Simulation summary

Formula  Case  Functional  Remark  Log10 of an upper bound on the high-pressure rate constant in s⁻¹ (200 °C)  Log10 of an upper bound on the high-pressure rate constant in s⁻¹ (300 °C)  Log10 of an upper bound on the high-pressure rate constant in s⁻¹ (400 °C)
the gas-phase reaction Nb(SiH3)Cl4 → NbCl4 + SiH3  -  a collision-limit estimate on ωB97M-V//PBE0-D3(BJ)  not checked against measurements  3.3  5.9  7.6
the gas-phase reaction Cu(dmp) → Cu + dmp  dmp: 3-dimethylaminopropyl  a collision-limit estimate on PBE0-D3(BJ)  not checked against measurements  -7.7  -3.4  -0.3